zircon-type hafnium(IV) silicate, P atom occupying a Si lattice site adjacent to a Si antisite on the Hf site, defect charge -1, C1 point symmetry by r²SCAN -> mean P–O distance (defect P to 4 O neighbours) 1.537 Å, net integrated spin magnetization 0 Bohr magnetons
zirconium(IV) silicate in I4$_1$/amd, no. 141, P atom occupying a Si lattice site adjacent to a vacancy on the Si sublattice, Cs geometry, charge q = -3 by HSE06 at r2SCAN's lattice -> mean P–O distance (defect P to 4 O neighbours) 1.534 Å